DFT results

Compound, Symmetry, System, Method, Remark, Result
hexagonal Au2Ga2Sn, #194, "(0001)-oriented surface, thickness t = 12.8 Å", OFR2, doubtful, density of states within about 0.2 eV of the Fermi level 0.434 states/eV per atom
WFe2Al, P4/mmm, -, HSEsol, -, density of states within about 0.2 eV of the Fermi level 0.463 states/eV per atom; mean Fermi velocity 4.018 10⁵ m/s
tetragonal MoRu3Al2, #123, "(110)-oriented surface, thickness t = 8.4 Å", PBEsol, -, density of states within about 0.2 eV of the Fermi level 0.747 states/eV per atom
BaSi, Pnma, "(010) surface, 10.2 Å film", MVS, -, density of states within about 0.2 eV of the Fermi level 0.792 states/eV per atom
orthorhombic TaSi2C3, #36, "(010)-oriented surface, thickness t = 8.5 Å", HSE06, -, density of states within about 0.2 eV of the Fermi level 0.325 states/eV per atom
orthorhombic YCo2In, #51, "(001)-oriented surface, thickness t = 21.2 Å", r²SCAN, -, density of states within about 0.2 eV of the Fermi level 0.630 states/eV per atom; spin polarisation near the Fermi level -15.23 %; largest spin moment on one atom 1.907 μB
monoclinic IrCu, #12, "(100)-oriented surface, thickness t = 10.7 Å", r²SCAN, -, density of states within about 0.2 eV of the Fermi level 1.193 states/eV per atom
RhCu5Al6, Cmmm, "(010) surface, 12.6 Å film", HSE06, -, density of states within about 0.2 eV of the Fermi level 0.192 states/eV per atom
monoclinic Mg2Pd2In3, #12, "(100)-oriented surface, thickness t = 13.7 Å", r²SCAN, doubtful, density of states within about 0.2 eV of the Fermi level 0.452 states/eV per atom
tetragonal V5Al4, #139, "(110)-oriented surface, thickness t = 12.2 Å", HSE06, -, density of states within about 0.2 eV of the Fermi level 0.455 states/eV per atom
orthorhombic TaIr2, #65, "(010)-oriented surface, thickness t = 18.0 Å", BLYP, -, density of states within about 0.2 eV of the Fermi level 0.586 states/eV per atom
Zr2TaRh, P4/mmm, "(110) surface, 4.6 Å film", r²SCAN, -, density of states within about 0.2 eV of the Fermi level 1.020 states/eV per atom
monoclinic Ni3In4, #12, "(110)-oriented surface, thickness t = 3.9 Å", r²SCAN+rVV10, doubtful, density of states within about 0.2 eV of the Fermi level 0.581 states/eV per atom
CaIrGa3, I4mm, "(100) surface, 8.4 Å film", PBEsol, -, density of states within about 0.2 eV of the Fermi level 0.542 states/eV per atom
orthorhombic TiTaAl4, #63, "(010)-oriented surface, thickness t = 6.1 Å", PBEsol, -, density of states within about 0.2 eV of the Fermi level 0.529 states/eV per atom
Fe2Hf3Si4, C2/m, "(010) surface, 5.8 Å film", r²SCAN, -, density of states within about 0.2 eV of the Fermi level 0.463 states/eV per atom; spin polarisation near the Fermi level -8.46 %; largest spin moment on one atom 2.706 μB